HSE06 hybrid DFT run on Sn3S2Se4, 2D sheet finished: computed VBM–CBM gap = 1.6 eV
LDA (VWN) run on Mn2FeCo [#123] finished: computed VBM–CBM gap = 0.0 eV
DFT (PBE) run on orthorhombic tridymite (SiO2) [#20], uniaxial strain ∥ [100]: +2.4%, transverse dimensions constant finished: computed VBM–CBM gap = 5.5 eV [expt.: unstrained SiO2 (phase not stated): band gap = 9.0 eV (300 K)]
GW (G0W0 from LDA) run on cubic RbCdCl3 [Pm-3m], on the lattice of CsCdCl3 finished: computed VBM–CBM gap = 3.6 eV